Calculated properties

When [Ru(C3H5NO2S)(H2O)3]⁺ in aqueous solution (octahedral, doublet, ligand bound by 1 amine N, 1 carboxyl O and 1 thiol S; ligand, in any protonation state: L-cysteinate) is calculated with ωB97M-V/SMD//B3LYP-D4 with no outer waters, the WBI of the Ru–O bond to the ligand's carboxyl group is 0.44, the Wiberg bond order between ruthenium and the ligand's amine nitrogen is 0.47, the Wiberg bond order from Ru to the ligand's thiol S is 1.04, the smallest WBI between Ru and a coordinated water molecule is 0.21 and the largest Wiberg index between ruthenium and any aqua ligand is 0.28.